Within r²SCAN+rVV10, Ba2AgPI2 [P63/mmc] is found to have a net spin moment of 0.00 Bohr magnetons per atom.
Mg₂PdH₂ [I4/mmm, no. 139] was studied in DFT (PBEsol), where its volume per atom equals 11.7 Å³ per atom.
double perovskite LiBa₂ReO₆ was studied in r²SCAN+rVV10, where its net spin moment equals 0.00 Bohr magnetons per atom.
Within r²SCAN+rVV10, BaAuAs [Cmcm] is found to have an enthalpy of formation of -0.99 eV/atom.
Within DFT (r2SCAN), LaCd₂SbO₆ [R3, no. 146] is found to have a volume per atom of 13.5 Å³ per atom.
Within DFT (r2SCAN), Li₂MgH₄ [Cmmm, no. 65] is found to have an ε∞ (r2SCAN) of 3.28.
BeAs₂O₆ [C2, no. 5] was studied in DFT (r2SCAN), where its net spin moment equals 0.00 Bohr magnetons per atom.
NdNiSb [P63/mmc] was studied in r²SCAN+rVV10, from the Fermi surface, where its ⟨ωp⟩ equals 2.76 eV.